Simulation summary

We ran PBEsol on BaLa2Se3 in P-3m1 and found that its density of states within about 0.2 eV of the Fermi level is 0.451 states/eV per atom, its shear modulus (Hill average) is 32.13 GPa, its Young's modulus (Hill average) is 82.31 GPa, its elastic constant C11 is 102.7 GPa, its elastic constant C12 is 33.28 GPa and its elastic constant C13 is 50.01 GPa. When PbMn2F6 in P-31m (FM ordering) is calculated with HSE06 (remark: doubtful: it includes the strain energy of another functional's geometry), the formation energy is -2.75 eV per atom. When HfZrTa4Mo2C6 in Pm (ε_biax = -1.5% in the (010) plane) is calculated with PBEsol, the density of states within about 0.4 eV of the Fermi level is 0.320 states/eV per atom, the energy relative to the unstrained cell is 9.783 meV/atom and the mean in-plane stress, positive in tension is -8.554 GPa. When CdSn3S3Te in R3m (same cell size and shape as CdZn3S3Te) is calculated with HSEsol, the calculated band gap is 0.00 eV.